First-principles data

Ca₂Ir₂ZnIn₃ (space group Cm) was studied in r2SCAN, where its avg. Bader charge (Ca) equals 1.39 e, its avg. Bader charge (Ir) equals -1.58 e, its avg. Bader charge (Zn) equals 0.03 e and its avg. Bader charge (In) equals 0.12 e.

Within r2SCAN, Sr₂Au₆Sn (space group Fm3̄m) is found to have a ΔHf of -0.6 eV atom⁻¹.

AgAuZn₄ (space group C2/m) was studied in r2SCAN, where its calculated band gap Eg equals 0.0 eV.

Within r²SCAN+rVV10, Sr₈Sb₅S (space group I4̄) is found to have a ρλ product along the least favorable axis of 59.5 ×10⁻¹⁶ Ω m².